First-principles data

formula; space group; functional; result
Co₅Ga₄Ge; No. 123; DFT (r2SCAN); "Co 3d orbital occupancy per atom 8.0; DOS-weighted average of E − E_F over occupied Co 3d states -1.90 eV; Ga 4s orbital occupancy per atom 1.0; DOS-weighted average of E − E_F over occupied Ga 4s states -7.86 eV; Ga 4p orbital occupancy per atom 2.4; DOS-weighted average of E − E_F over occupied Ga 4p states -4.71 eV"
GdInI₆; No. 5; r²SCAN+rVV10; "I 5p orbital occupancy per atom 5.2; centroid of the occupied I 5p PDOS (E_VBM = 0) -1.41 eV"
Ta₃S₂; No. 139; r²SCAN+rVV10; "Ta 5d orbital occupancy per atom 4.0; DOS-weighted average of E − E_F over occupied Ta 5d states -3.26 eV; S 3p orbital occupancy per atom 4.4; DOS-weighted average of E − E_F over occupied S 3p states -5.68 eV"
CsRbInBr3; Cmmm; r²SCAN+rVV10; "Cs 5p orbital occupancy per atom 6.0; centroid of the occupied Cs 5p PDOS (E_VBM = 0) -9.03 eV; Rb 4p orbital occupancy per atom 6.0; centroid of the occupied Rb 4p PDOS (E_VBM = 0) -11.77 eV; In 5s orbital occupancy per atom 1.7; centroid of the occupied In 5s PDOS (E_VBM = 0) -4.10 eV"
Ti₃GaCN; No. 164; DFT (r2SCAN); "C 2p orbital occupancy per atom 3.3; DOS-weighted average of E − E_F over occupied C 2p states -3.37 eV; N 2p orbital occupancy per atom 4.2; DOS-weighted average of E − E_F over occupied N 2p states -5.66 eV"
LaNi2Ge2; P4/nmm; DFT (r2SCAN); "La 5d orbital occupancy per atom 2.3; DOS-weighted average of E − E_F over occupied La 5d states -2.83 eV; La 4f orbital occupancy per atom 0.2; DOS-weighted average of E − E_F over occupied La 4f states -1.87 eV; Ni 3d orbital occupancy per atom 8.9; DOS-weighted average of E − E_F over occupied Ni 3d states -1.97 eV"
Rh6Ir2Zn; C2/m; DFT (r2SCAN); "Rh 4d orbital occupancy per atom 8.2; DOS-weighted average of E − E_F over occupied Rh 4d states -3.10 eV; Ir 5d orbital occupancy per atom 7.9; DOS-weighted average of E − E_F over occupied Ir 5d states -3.52 eV; Zn 3d orbital occupancy per atom 10; DOS-weighted average of E − E_F over occupied Zn 3d states -7.33 eV"
C₁₅H₁₁NO₃S; No. 2; r²SCAN+rVV10; "C 2p orbital occupancy per atom 2.7; centroid of the occupied C 2p PDOS (E_VBM = 0) -4.99 eV; H 1s orbital occupancy per atom 0.7; centroid of the occupied H 1s PDOS (E_VBM = 0) -5.59 eV; O 2p orbital occupancy per atom 4.4; centroid of the occupied O 2p PDOS (E_VBM = 0) -4.03 eV"
Ho₅Ni₂In₄; No. 55; DFT (r2SCAN); "In 5p orbital occupancy per atom 2.3; DOS-weighted average of E − E_F over occupied In 5p states -2.28 eV"
Gd₅O₄(TeO₃)₂I₃; No. 12; DFT (r2SCAN); "Gd 5d orbital occupancy per atom 1.2; centroid of the occupied Gd 5d PDOS (E_VBM = 0) -3.19 eV; Gd 4f orbital occupancy per atom 7.1; centroid of the occupied Gd 4f PDOS (E_VBM = 0) -3.35 eV; Te 5s orbital occupancy per atom 1.3; centroid of the occupied Te 5s PDOS (E_VBM = 0) -9.11 eV"
La₂WO₆; No. 15; DFT (r2SCAN); "La 5d orbital occupancy per atom 1.1; centroid of the occupied La 5d PDOS (E_VBM = 0) -2.51 eV; La 4f orbital occupancy per atom 0.2; centroid of the occupied La 4f PDOS (E_VBM = 0) -1.42 eV; W 5d orbital occupancy per atom 3.1; centroid of the occupied W 5d PDOS (E_VBM = 0) -4.49 eV"
ZrRhPtCu; Pmmm; DFT (r2SCAN); "Zr 4d orbital occupancy per atom 3.0; DOS-weighted average of E − E_F over occupied Zr 4d states -3.97 eV; Rh 4d orbital occupancy per atom 8.4; DOS-weighted average of E − E_F over occupied Rh 4d states -3.17 eV; Pt 5d orbital occupancy per atom 9.0; DOS-weighted average of E − E_F over occupied Pt 5d states -4.31 eV"
AgGa₄Al; No. 15; DFT (r2SCAN); "Ag 4d orbital occupancy per atom 9.7; DOS-weighted average of E − E_F over occupied Ag 4d states -5.44 eV; Ga 4s orbital occupancy per atom 1.2; DOS-weighted average of E − E_F over occupied Ga 4s states -5.84 eV; Ga 4p orbital occupancy per atom 2.0; DOS-weighted average of E − E_F over occupied Ga 4p states -4.08 eV"
Ba₂CaLaSe₄; No. 10; r²SCAN+rVV10; "Ba 5p orbital occupancy per atom 6.0; DOS-weighted average of E − E_F over occupied Ba 5p states -14.45 eV; La 5d orbital occupancy per atom 2.0; La 4f orbital occupancy per atom 0.2; DOS-weighted average of E − E_F over occupied La 4f states -3.23 eV; Se 4p orbital occupancy per atom 5.2"
Ca2Co3Ir2B4; Fmmm; DFT (r2SCAN); "Co 3d orbital occupancy per atom 7.9; DOS-weighted average of E − E_F over occupied Co 3d states -1.85 eV; Ir 5d orbital occupancy per atom 8.0; DOS-weighted average of E − E_F over occupied Ir 5d states -3.25 eV; B 2p orbital occupancy per atom 2.7; DOS-weighted average of E − E_F over occupied B 2p states -3.63 eV"
Ni7Sn8; P2/m; DFT (r2SCAN); "Ni 3d orbital occupancy per atom 8.9; DOS-weighted average of E − E_F over occupied Ni 3d states -2.06 eV; Sn 5s orbital occupancy per atom 1.5; DOS-weighted average of E − E_F over occupied Sn 5s states -7.74 eV; Sn 5p orbital occupancy per atom 2.7; DOS-weighted average of E − E_F over occupied Sn 5p states -3.80 eV"
SrPd₆In₆; No. 71; DFT (r2SCAN); "Pd 4d orbital occupancy per atom 9.3; DOS-weighted average of E − E_F over occupied Pd 4d states -3.06 eV; In 5s orbital occupancy per atom 1.2; DOS-weighted average of E − E_F over occupied In 5s states -5.57 eV; In 5p orbital occupancy per atom 2.0; DOS-weighted average of E − E_F over occupied In 5p states -3.19 eV"
YCo₂AlC; No. 63; DFT (r2SCAN); "Y 4d orbital occupancy per atom 2.1; Co 3d orbital occupancy per atom 7.9; DOS-weighted average of E − E_F over occupied Co 3d states -1.93 eV; Al 3p orbital occupancy per atom 2.3; DOS-weighted average of E − E_F over occupied Al 3p states -2.71 eV; C 2p orbital occupancy per atom 3.2"
AgUNbO₆; No. 163; DFT (r2SCAN); "Ag 4d orbital occupancy per atom 9.9; centroid of the occupied Ag 4d PDOS (E_VBM = 0) -1.18 eV; U 6d orbital occupancy per atom 1.6; centroid of the occupied U 6d PDOS (E_VBM = 0) -4.42 eV; U 5f orbital occupancy per atom 2.5; centroid of the occupied U 5f PDOS (E_VBM = 0) -2.72 eV"
NaLiGeBr4; Imma; r²SCAN+rVV10; "Ge 4s orbital occupancy per atom 2.0; centroid of the occupied Ge 4s PDOS (E_VBM = 0) -6.08 eV; Ge 4p orbital occupancy per atom 1.6; Br 4p orbital occupancy per atom 5.5; centroid of the occupied Br 4p PDOS (E_VBM = 0) -2.07 eV"
SrMg₉Al₃; No. 12; DFT (r2SCAN); "Al 3p orbital occupancy per atom 3.4; DOS-weighted average of E − E_F over occupied Al 3p states -2.69 eV"
Ga₂SiO₄F₂; No. 62; DFT (r2SCAN); "Ga 4s orbital occupancy per atom 0.5; centroid of the occupied Ga 4s PDOS (E_VBM = 0) -6.35 eV; Ga 4p orbital occupancy per atom 0.7; centroid of the occupied Ga 4p PDOS (E_VBM = 0) -4.27 eV; Si 3p orbital occupancy per atom 0.9; centroid of the occupied Si 3p PDOS (E_VBM = 0) -4.08 eV"
Sc₄PdCu₂Al; No. 166; DFT (r2SCAN); "Sc 3d orbital occupancy per atom 1.9; DOS-weighted average of E − E_F over occupied Sc 3d states -1.96 eV; Pd 4d orbital occupancy per atom 9.3; DOS-weighted average of E − E_F over occupied Pd 4d states -3.84 eV; Cu 3d orbital occupancy per atom 9.7; DOS-weighted average of E − E_F over occupied Cu 3d states -3.24 eV"
K₂ZnHfO₄; No. 82; DFT (r2SCAN); "K 3p orbital occupancy per atom 6.0; centroid of the occupied K 3p PDOS (E_VBM = 0) -12.22 eV; Zn 3d orbital occupancy per atom 10; centroid of the occupied Zn 3d PDOS (E_VBM = 0) -3.98 eV; Hf 5d orbital occupancy per atom 1.9; centroid of the occupied Hf 5d PDOS (E_VBM = 0) -2.18 eV"
K₃Cr₃TaSe₈; No. 166; r²SCAN+rVV10; "K 3p orbital occupancy per atom 6.0; DOS-weighted average of E − E_F over occupied K 3p states -15.08 eV; Cr 3d orbital occupancy per atom 4.7; DOS-weighted average of E − E_F over occupied Cr 3d states -2.89 eV; Ta 5d orbital occupancy per atom 3.6; Se 4p orbital occupancy per atom 4.8"
RbVOF₄; No. 14; DFT (r2SCAN); "F 2p orbital occupancy per atom 5.5; centroid of the occupied F 2p PDOS (E_VBM = 0) -1.79 eV"
NbVNi; No. 38; DFT (r2SCAN); "Nb 4d orbital occupancy per atom 4.3; DOS-weighted average of E − E_F over occupied Nb 4d states -2.07 eV; V 3d orbital occupancy per atom 4.0; DOS-weighted average of E − E_F over occupied V 3d states -1.78 eV; Ni 3d orbital occupancy per atom 8.7; DOS-weighted average of E − E_F over occupied Ni 3d states -2.52 eV"
C₁₂H₁₃CdI₂N₅; No. 2; r²SCAN+rVV10; "H 1s orbital occupancy per atom 0.7; centroid of the occupied H 1s PDOS (E_VBM = 0) -5.93 eV; I 5p orbital occupancy per atom 5.6; centroid of the occupied I 5p PDOS (E_VBM = 0) -0.75 eV"
PbGa₂S₄; No. 70; DFT (r2SCAN); "S 3p orbital occupancy per atom 4.6; centroid of the occupied S 3p PDOS (E_VBM = 0) -2.00 eV"
La₁₁In₆Si₄; No. 139; DFT (r2SCAN); "La 5d orbital occupancy per atom 2.1; DOS-weighted average of E − E_F over occupied La 5d states -1.62 eV; La 4f orbital occupancy per atom 0.1; DOS-weighted average of E − E_F over occupied La 4f states -1.04 eV; In 5s orbital occupancy per atom 1.2; DOS-weighted average of E − E_F over occupied In 5s states -5.20 eV"
Ac₃MnRe₂N₈; No. 164; DFT (r2SCAN); "Mn 3d orbital occupancy per atom 5.3; DOS-weighted average of E − E_F over occupied Mn 3d states -3.18 eV; Ac 6d orbital occupancy per atom 1.3; DOS-weighted average of E − E_F over occupied Ac 6d states -4.96 eV; Ac 5f orbital occupancy per atom 0.4; DOS-weighted average of E − E_F over occupied Ac 5f states -4.26 eV"
MnPdAs; P21/m; DFT (r2SCAN); "Mn 3d orbital occupancy per atom 5.6; DOS-weighted average of E − E_F over occupied Mn 3d states -3.24 eV; Pd 4d orbital occupancy per atom 9.3; DOS-weighted average of E − E_F over occupied Pd 4d states -3.15 eV; As 4s orbital occupancy per atom 1.7; DOS-weighted average of E − E_F over occupied As 4s states -11.44 eV"